## MgSmSi (No. 139), compare: mixture
BEEF-vdW against the same mixture relaxed again results
reaction energy for formation from competing phases with the BEEF-vdW functional: 35 meV per atom

## MoTl2O6 (No. 142)
DFT (r2SCAN) results
enthalpy of formation: -1.31 eV/atom

## Bi5La3O12 (No. 12)
DFT (r2SCAN) results
modulus of rigidity (G): 30 GPa
Young modulus: 78 GPa

## Hf2Ge2AsTe (No. 99)
DFT (r2SCAN) results
V/N: 19.8 Å3/atom

## Ti2BO (No. 63)
DFT (r2SCAN) results
modulus of rigidity (G): 160 GPa
Young modulus: 385 GPa

## MnCuCaO4 (No. 26)
r²SCAN+U results
enthalpy of formation: -2.00 eV/atom

## CaYAlO4 (Pnma)
hybrid DFT (HSE06) results
theoretical electronic band gap: 5.64 eV

## Cu24AgSr7O32 (No. 65)
r²SCAN+U results
mass per unit volume: 5.42 g/cm³
energy relative to competing phases: 44 meV per atom
DOS at E_F: 0.08 per eV per atom

## InNbTiB3 (No. 164)
DFT (r2SCAN) results
mean specific surface energy of the Wulff polyhedron: 1.35 J m⁻²
proportion of the equilibrium particle surface occupied by the dominant facet type: 60 %
flatness of the equilibrium crystal habit: 3.15
crystal elongation from the Wulff construction: 1
sphericity of the equilibrium crystal shape: 0.74
formation energy of a 5 nm nanoparticle: -0.612 eV/atom

## Cd4SeS3 (R-3m)
hybrid DFT (HSE06) results
theoretical minimum direct energy gap: 0.96 eV
theoretical energy gap including spin-orbit interaction: 0.57 eV

## AlLuCaO4 (No. 62)
hybrid DFT (HSE06) results
V/N: 13.8 Å3/atom

## CuMgBeAlS4 (Pc)
DFT (r2SCAN) results
mass per unit volume: 2.86 g/cm³
energy relative to competing phases: 29 meV per atom
cohesion energy: 4.28 eV/atom